First-principles data

C13H14BrNO (P-1) by r2SCAN+rVV10 shifted to the HSE06 gap → long-wavelength refractive index 1.80, electronic contribution to the dielectric constant 3.24, optical constant n at 589 nm 1.87, optical birefringence (λ → ∞) 0.450, Δn(589 nm) 0.562, V_d 13
Rb4Ce3NpS8 (R-3m) by r2SCAN+rVV10 shifted to the HSE06 gap → long-wavelength refractive index 2.13, electronic contribution to the dielectric constant 4.55, optical constant n at 589 nm 2.33, optical birefringence (λ → ∞) 0.170, Δn(589 nm) 0.311, photon energy hν at the 1 per micron onset of direct absorption 2.14 eV